First-principles data

Task: estimate the r2SCAN result for HfZr3C3N [R3m].
Answer: shear modulus μ 186 GPa, Young's modulus E 444 GPa, Poisson's ratio ν 0.19, mass density 8.21 g/cm^3, bulk modulus B 241 GPa and universal anisotropy index A^U 0.00

Experiment gives TcAl4 (phase not stated) a density of 4.723 g/cm³ (X-ray).
Task: estimate the r2SCAN result for TcAl4 [Cm, #8].
Answer: shear modulus μ 80.0 GPa, Young's modulus E 200 GPa, Poisson's ratio ν 0.25, mass density 4.52 g/cm^3, bulk modulus B 134 GPa and universal anisotropy index A^U 0.30

Task: estimate the r2SCAN result for KH3Cl4 [R-3c, #167].
Answer: shear modulus μ 5.8 GPa, Young's modulus E 15.1 GPa, Poisson's ratio ν 0.29, mass density 1.79 g/cm^3, bulk modulus B 12.0 GPa and universal anisotropy index A^U 0.20

Q: What does r2SCAN+U give for CaFe2F10 [Pc, #7]?
A: The shear modulus μ is 13.1 GPa, the Young's modulus E is 32.8 GPa, the Poisson's ratio ν is 0.25, the mass density is 3.03 g/cm^3, the bulk modulus B is 18.9 GPa and the universal anisotropy index A^U is 3.3.

Q: What does r2SCAN give for Ca5Au4Zn [P4/mmm, #123]?
A: The shear modulus μ is 20.5 GPa, the Young's modulus E is 54.3 GPa, the Poisson's ratio ν is 0.32, the mass density is 7.41 g/cm^3, the bulk modulus B is 51.2 GPa and the universal anisotropy index A^U is 0.07.

Q: What does r2SCAN give for La2Rh2AsPO2 [P4mm, #99]?
A: The shear modulus μ is 45.3 GPa, the Young's modulus E is 118 GPa, the Poisson's ratio ν is 0.30, the mass density is 7.22 g/cm^3, the bulk modulus B is 99.0 GPa and the universal anisotropy index A^U is 0.29.

Task: estimate the r2SCAN+rVV10 result for Sr2GeSe2S2 [P21/m].
Answer: shear modulus μ 20.4 GPa, Young's modulus E 52.1 GPa, Poisson's ratio ν 0.28, mass density 4.26 g/cm^3, bulk modulus B 38.9 GPa and universal anisotropy index A^U 0.89

Q: What does r2SCAN give for MgAg4Au4 [I4/mmm, #139]?
A: The shear modulus μ is 28.3 GPa, the Young's modulus E is 78.7 GPa, the Poisson's ratio ν is 0.39, the mass density is 13.2 g/cm^3, the bulk modulus B is 117 GPa and the universal anisotropy index A^U is 0.95.